Formula	Space group	Case	Functional	Remark	Result
dissociation of adsorbed MoCl5 into MoCl4* and Cl* on Si-terminated t-MoSi2(112) (tetragonal)	-	-	optB88-vdW//rev-vdW-DF2	the same calculation in rev-vdW-DF2 missed its lab check	ETS − EIS, with the adsorbed reactant as initial state 0.01 eV; apparent activation energy relative to the gas-phase reactant -3.44 eV
cubic IrAl	Pm-3m, No. 221	unsupported nanowire of diameter 0.98 nm with its axis along [110], made, wire stoichiometry Al12Ir12, 24 atoms in the 1D unit cell	r2SCAN meta-GGA	-	proportion of bulk bonds up to 3.11 Å long missing from the unrelaxed as-cut structure 27 %; fraction of undercoordinated atoms in the ideal bulk-cut structure 75 %
amorphous 1:3:6 indium-gallium-zinc oxide	-	O atom (bonded to 1 In, 1 Ga and 2 Zn; 3.79 Å from the defect) at interstitial H (charge -1; as H on metal; nearest metals Ga at 1.6 Å, Zn at 1.9 Å, Ga at 2.5 Å, Zn at 3.2 Å and Zn at 3.5 Å)	r2SCAN meta-GGA	such values missed their lab check; a learned potential made the glass; usually not the lowest form at this charge; the sign means little, as η is near 1	¹⁷O quadrupolar coupling constant C_Q -2.44 MHz; EFG asymmetry parameter η 0.93
the first transition state in the aqueous cleavage of the Si-Si bond of Si(SiH3)2(OH)-SiH3 (a cluster model of silicon) by HF2⁻	-	2 further explicit waters, etchant at 1 mol/L, associative path; at this point: Si-F forms and 2 H transfers	B3LYP-D4/C-PCM	-	distance between the central Si and the leaving Si 2.358 Å; imaginary frequency (absolute value) 320 cm^-1; incipient Si–F bond length 2.686 Å; entering group–reaction centre–leaving group angle 81 deg
tetragonal HfSiO4 (hafnium silicate)	I41/amd, No. 141	Va_Si, charge -1, spin 1/2, about C1 symmetry, nucleus: Hf with 8 O at 2.08 to 2.26 Å, 3.08 Å from the atom with the most spin	HSE06 hybrid DFT	-	site spin magnetisation (Voronoi-cell integration) 0.003 electrons; d-projected spin magnetization within the atom's PAW sphere 0.003 electrons
α-alumina	R-3c, No. 167	Ir_i, spin magnetic moments of 0 and 1 μB in charge states +3 and +2, respectively, metastable in charge state +3	HSE06 hybrid DFT	the same atoms are lower as another defect; such barriers missed their lab check, and real ones can be far lower	Marcus barrier height for electron trapping at the defect with charge +3 0.53 eV; classical hole capture barrier at charge +2 from the configuration coordinate diagram 0.78 eV; hole capture barrier from Marcus theory (initial charge state +2) 0.63 eV
amorphous In-Ga oxide (In:Ga = 3:1)	-	In atom (bonded to 6 O; 3.64 Å from the defect) at an O vacancy holding two H (charge +2; as one H on metal and a hydroxyl; the missing O was bonded to 1 In and 2 Ga; nearest metals In at 1.8 Å, Ga at 1.8 Å, Ga at 2.7 Å, Ga at 2.9 Å and Ga at 3.5 Å)	LAK on r2SCAN geometries	such values missed their lab check, which had only other elements; a learned potential made the glass	¹¹⁵In NQCC (C_Q) 219 MHz
gas-phase dissociative electron attachment e⁻ + Ta(NEtMe)3 → Ta(NEtMe)2 + NEtMe⁻	-	-	B2GP-PLYP-D3(BJ)//ωB97X-D3(BJ)	not checked against measurements	0 K thermochemical limit for the reaction 3.21 eV